Calculated properties

PBEsol predicts that BaOsO3 (Pm-3m) (at 8 GPa) (remark: without LO-TO splitting) has an ω_max(Γ) of 664 cm^-1.

HSE06 gives Ti₂CO (P3̄m1, No. 164) a near-Fermi-level density of states (DOS, window half-width ≈ 0.4 eV) of 0.389 states/eV per atom.

optB88-vdW gives RuCu₃Ni₂ (P3m1, No. 156) a near-Fermi-level density of states (DOS, window half-width ≈ 0.2 eV) of 1.198 states/eV per atom, a spin polarisation in the vicinity of the Fermi level of -42.34 % and a maximum local spin moment of 0.466 μB.

r2SCAN gives Rb₂NaZnF₆ (Fm3̄m, No. 225) an a of 8.413 Å, a ρ of 4.164 g/cc and an average nearest-neighbour interatomic distance of 2.184 Å.

PBEsol gives HfZrAsP (R3m) a volume of 18.6 A^3/atom.

PBEsol gives MgLaCo₂P₂ (P3̄m1, No. 164) a lowest zone-center optical phonon frequency (negative if imaginary) of 111.3 cm^-1.

MS1 predicts that FrAuS (Cmcm, No. 63) has a computed band gap of 1.42 eV.

r2SCAN+D4 predicts that CsRbNa4Cu2S4 (Cmmm) has a me* of 0.38 m0.